First-principles data

With MS0, we obtain for orthorhombic Co3Ni3In2 (Fmmm, no. 69) (remark: doubtful: it includes the strain energy of another functional's geometry) an energy of formation of 0.01 eV per atom.
Calculations on a free-standing 2D crystal of Cu2VS4 with r2SCAN yield a lattice constant a of 5.398 Å and a height between the outermost atoms of 2.450 Å.